Computed values

Formula, Functional, Remark, "kex per path, adatom ↔ surface atom (T = 25 °C) [s⁻¹]", "kex per path, adatom ↔ surface atom (T = 100 °C) [s⁻¹]", "kex per path, adatom ↔ surface atom (T = 250 °C) [s⁻¹]", "kex per path, adatom ↔ surface atom (T = 400 °C) [s⁻¹]"
"lone Co adatom on the W-alloyed Cu(100) surface, with W in 25% of top-layer sites", transition-state theory on r2SCAN+rVV10 with PBEsol's prefactor, "not checked against measurements; the adatom is metastable, as it's lower once it enters or rearranges the surface; the adatom is partly embedded, or the surface buckles under it; the added element's arrangement is assumed; the prefactor is assumed, and may be tenfold off", 4.2, 1100, 600000, 2e+07